Simulation summary

## Ca1 Ga1 Si1 Zn2, (100) surface slab, about 8 Å thick (on the ordered crystal's own axes), with La for the outermost Ca
optB88-vdW results
remark: doubtful
density of states within about 0.2 eV of the Fermi level: 0.221 states/eV per atom

## Ta4Au [Fmmm], (001) surface, 11.3 Å film
BEEF-vdW results
density of states within about 0.2 eV of the Fermi level: 0.897 states/eV per atom

## Ag7 Cu3 [P4/mmm], (101) surface, 8.5 Å film
DFT (PBEsol) results
density of states within about 0.2 eV of the Fermi level: 0.330 states/eV per atom

## Rh5Zn [P4/mmm], (101) surface, 5.2 Å film
HSE12s results
density of states within about 0.2 eV of the Fermi level: 0.785 states/eV per atom

## B1 Co1 Mg1 [P4/nmm], (100) surface, 10.5 Å film
r2SCAN meta-GGA results
density of states within about 0.2 eV of the Fermi level: 0.234 states/eV per atom

## Cd1 Sn4 Te5 [I4]
DFT-LDA results
density of states within about 0.2 eV of the Fermi level: 0.136 states/eV per atom

## Ga4 Ir3 Pt1 [P4/mmm]
vdW-DF3-opt2 results
density of states within about 0.2 eV of the Fermi level: 0.246 states/eV per atom

## In1 Ni2 Pu2 [P4/mbm], (100) surface, 10.6 Å film
HSEsol results
remark: not the ground state
density of states within about 0.2 eV of the Fermi level: 0.523 states/eV per atom
spin polarisation near the Fermi level: 13.52 %
largest spin moment on one atom: 4.845 μB

## Ca1 Ge1 Ir2 Si1 [P4/nmm], (100) surface, 4.1 Å film
r2SCAN meta-GGA results
density of states within about 0.2 eV of the Fermi level: 0.478 states/eV per atom

## DyAgPb [P63mc], (10-10) surface, 4.1 Å film
DFT (PBEsol) results
density of states within about 0.2 eV of the Fermi level: 3.396 states/eV per atom
spin polarisation near the Fermi level: -67.75 %
largest spin moment on one atom: 4.566 μB

## Al2 Ba1 Pt1 [R3m], (11-20) surface, 4.4 Å film
DFT (PBEsol) results
density of states within about 0.2 eV of the Fermi level: 0.865 states/eV per atom

## BaAg4Sb2 [P42/mnm], (100) surface, 12.7 Å film
HSE06 hybrid DFT results
density of states within about 0.2 eV of the Fermi level: 0.229 states/eV per atom

## RhZn2Al6 [P-62m], (10-10) surface, 18.4 Å film
r2SCAN+D3(BJ)-ATM results
density of states within about 0.2 eV of the Fermi level: 0.321 states/eV per atom

## Au4 Pd3 [Immm], (010) surface, 3.9 Å film
optB88-vdW results
density of states within about 0.2 eV of the Fermi level: 0.795 states/eV per atom

## Ca6AgGa5 [Cmmm], (010) surface, 23.0 Å film
HSEsol results
density of states within about 0.2 eV of the Fermi level: 0.484 states/eV per atom

## Ge1 Ni2 Zn2, (10-10) surface slab, about 14 Å thick (on the ordered crystal's own axes), with Co for the outermost Ni
HSE06 hybrid DFT results
density of states within about 0.2 eV of the Fermi level: 0.323 states/eV per atom
spin polarisation near the Fermi level: 4.35 %
largest spin moment on one atom: 1.819 μB

## Ag2 In1 Zn1 [I4/mmm]
r2SCAN+SOC results
density of states within about 0.2 eV of the Fermi level: 0.267 states/eV per atom
mean Fermi velocity: 11.51 10⁵ m/s

## Pd1 V2 [P4/nmm], (100) surface, 4.4 Å film
r2SCAN+D3(BJ) results
density of states within about 0.2 eV of the Fermi level: 0.885 states/eV per atom

## Au2 Cu1 Mg3 Y3 [P-62m], (10-10) surface, 19.6 Å film
r2SCAN+SOC results
density of states within about 0.2 eV of the Fermi level: 0.776 states/eV per atom

## In6 Mg1 Sn2 [P-3m1]
HSE06 hybrid DFT results
remark: doubtful
density of states within about 0.2 eV of the Fermi level: 0.348 states/eV per atom

## Co1 Rh5 [P-3m1], (10-10) surface, 6.9 Å film
HSE06 hybrid DFT results
density of states within about 0.2 eV of the Fermi level: 0.533 states/eV per atom
spin polarisation near the Fermi level: -41.12 %
largest spin moment on one atom: 2.370 μB

## Cu1 Mg2 Sc3 [P4/mmm]
r2SCAN meta-GGA results
density of states within about 0.2 eV of the Fermi level: 0.783 states/eV per atom

## Co1 Fe7 [P-6m2]
HSE06 hybrid DFT results
density of states within about 0.2 eV of the Fermi level: 0.777 states/eV per atom

## Cr2 Mn1 O8 Ta1 [Cmmm], (010) surface, 9.6 Å film
DFT (PBEsol) results
remark: not the ground state
density of states within about 0.2 eV of the Fermi level: 0.413 states/eV per atom
spin polarisation near the Fermi level: 76.10 %
largest spin moment on one atom: 2.720 μB